Computed values

r2SCAN+U run on BaCoNpO6 in P312 finished: modulus of the cobalt nuclear quadrupole coupling e²Qq/h = 10.6 MHz, frequency of the uppermost Co NQR line = 2.28 MHz, electric field gradient (EFG) Vzz at neptunium nuclei = 29.0 ×10²¹ V/m², neptunium electric field gradient (EFG) asymmetry parameter = 0.00, electric field gradient (EFG) Vzz at oxygen nuclei = 5.42 ×10²¹ V/m², oxygen electric field gradient (EFG) asymmetry parameter = 0.80
r2SCAN meta-GGA run on LaCuSi in I41md finished: modulus of the copper nuclear quadrupole coupling e²Qq/h = 50.2 MHz, frequency of the uppermost Cu NQR line = 25.1 MHz, electric field gradient (EFG) Vzz at silicon nuclei = -0.60 ×10²¹ V/m², silicon electric field gradient (EFG) asymmetry parameter = 0.67
r2SCAN+U run on BaCo2(AsO4)2 in R-3 finished: modulus of the cobalt nuclear quadrupole coupling e²Qq/h = 106 MHz, frequency of the uppermost Co NQR line = 22.8 MHz, electric field gradient (EFG) Vzz at arsenic nuclei = -6.73 ×10²¹ V/m², arsenic electric field gradient (EFG) asymmetry parameter = 0.00, modulus of the arsenic nuclear quadrupole coupling e²Qq/h = 50.6 MHz, frequency of the uppermost As NQR line = 25.3 MHz
r2SCAN meta-GGA run on SrNiPdSi2 in I-4m2 finished: modulus of the nickel nuclear quadrupole coupling e²Qq/h = 1.71 MHz, frequency of the uppermost Ni NQR line = 0.855 MHz, electric field gradient (EFG) Vzz at palladium nuclei = 2.42 ×10²¹ V/m², palladium electric field gradient (EFG) asymmetry parameter = 0.00, modulus of the palladium nuclear quadrupole coupling e²Qq/h = 38.6 MHz, frequency of the uppermost Pd NQR line = 11.6 MHz
r2SCAN+rVV10 run on CsNaCuAs in P21/m finished: modulus of the sodium nuclear quadrupole coupling e²Qq/h = 5.41 MHz, frequency of the uppermost Na NQR line = 2.71 MHz, electric field gradient (EFG) Vzz at copper nuclei = -8.25 ×10²¹ V/m², copper electric field gradient (EFG) asymmetry parameter = 0.09, modulus of the copper nuclear quadrupole coupling e²Qq/h = 43.9 MHz, frequency of the uppermost Cu NQR line = 22.0 MHz
r2SCAN meta-GGA run on Nb2MoRh9 in P4/mmm finished: modulus of the molybdenum nuclear quadrupole coupling e²Qq/h = 0.148 MHz, frequency of the uppermost Mo NQR line = 0.044 MHz
r2SCAN+U run on FeMoO4Cl in P4/nmm finished: modulus of the chlorine nuclear quadrupole coupling e²Qq/h = 24.5 MHz, frequency of the uppermost Cl NQR line = 12.3 MHz
r2SCAN meta-GGA run on CuHfTiS4 in Imma finished: modulus of the hafnium nuclear quadrupole coupling e²Qq/h = 271 MHz, frequency of the uppermost Hf NQR line = 55.2 MHz, electric field gradient (EFG) Vzz at titanium nuclei = -2.04 ×10²¹ V/m², titanium electric field gradient (EFG) asymmetry parameter = 0.73, modulus of the titanium nuclear quadrupole coupling e²Qq/h = 12.2 MHz, frequency of the uppermost Ti NQR line = 2.46 MHz
r2SCAN meta-GGA run on Ba6AuIn2N in P21/c finished: modulus of the nitrogen nuclear quadrupole coupling e²Qq/h = 0.206 MHz, frequency of the uppermost N NQR line = 0.166 MHz
r2SCAN meta-GGA run on Zr2Pt9Zn in P4/mmm finished: modulus of the zinc nuclear quadrupole coupling e²Qq/h = 1.28 MHz, frequency of the uppermost Zn NQR line = 0.384 MHz
r2SCAN meta-GGA run on Cs2RbKV2O7 in C2/m finished: modulus of the rubidium nuclear quadrupole coupling e²Qq/h = 7.08 MHz, frequency of the uppermost Rb NQR line = 3.81 MHz, electric field gradient (EFG) Vzz at potassium nuclei = 3.60 ×10²¹ V/m², potassium electric field gradient (EFG) asymmetry parameter = 0.37, modulus of the potassium nuclear quadrupole coupling e²Qq/h = 5.24 MHz, frequency of the uppermost K NQR line = 2.68 MHz
r2SCAN meta-GGA run on SrRu2O6 in P-31m finished: modulus of the ruthenium nuclear quadrupole coupling e²Qq/h = 55.4 MHz, frequency of the uppermost Ru NQR line = 16.6 MHz, electric field gradient (EFG) Vzz at oxygen nuclei = -4.11 ×10²¹ V/m², oxygen electric field gradient (EFG) asymmetry parameter = 0.93, modulus of the oxygen nuclear quadrupole coupling e²Qq/h = 2.54 MHz, frequency of the uppermost O NQR line = 0.680 MHz